Task: estimate the PBEsol result for MgCsSb (P4/nmm).
Answer: energy of formation -0.60 eV/atom

Q: What does HSE06 give for KTlSn2Br6 (R3)?
A: The energy of formation is -1.11 eV/atom.

Q: What does LAK give for WCr3Si8 (C222) (remark: doubtful: it includes the strain energy of another functional's geometry)?
A: The energy of formation is -0.01 eV/atom.

Q: What does HSE06 give for AlAg2KF6 (Fm-3m)?
A: The energy of formation is -2.45 eV/atom.

Q: What does PBEsol+D3(BJ) give for BaLaCuO4 (I4mm) (remark: doubtful: it includes the strain energy of another functional's geometry)?
A: The energy of formation is -2.32 eV/atom.

Q: What does PET-OMAD-S (machine-learned potential) give for YBS3 (C2/m)?
A: The energy of formation is -1.22 eV/atom.

Q: What does r2SCAN give for Al3Pd2Sr (P6/mmm)?
A: The energy of formation is -0.72 eV/atom.

Task: estimate the TM result for Pb2SnSSe2 (P-3m1).
Answer: energy of formation -0.53 eV/atom